With PBEsol, we obtain for rhombohedral CrMo2VO6 (space group R3, no. 146) a unit-cell parameter a of 4.612 Å and a cell length c of 15.67 Å.
With PBEsol, we obtain for orthorhombic Pb4AgZn3Ba4 (space group Imm2, no. 44) a theoretical bandgap energy of 0.0 eV.
With HLE16, we obtain for monoclinic KRbSe5 (space group Cm, no. 8) a hole conductivity effective mass (directional harmonic mean) of 0.886 mₑ.
Calculations on a neutral Zn vacancy defect (Vac_Zn) in tetragonal Zn2Pd5La2 (space group P4/mmm, no. 123) (supercell size: 36 atoms, reference: pure elements) with PBEsol (remark: doubtful) yield a formation enthalpy of 1.2 eV.
With r2SCAN, we obtain for the (010) surface of Ge3SSeTe (space group Cm) (5.9 Å film) an ionisation energy of 4.8 eV.
Calculations on L12 Pd3V(111) surface (film 4.4 angstroms in thickness) with r2SCAN+rVV10 yield a magnetic moment of 0.6 μB per atom.
Calculations on the (110) surface of NiSbTe (space group P213) (8.9 Å film) with HSE06 yield a theoretical bandgap energy of 0.0 eV.
With PBEsol, we obtain for trigonal Sn2AgPd2(10-10) surface (space group P-3m1, no. 164) (film 3.9 angstroms in thickness) a theoretical bandgap energy of 0.0 eV.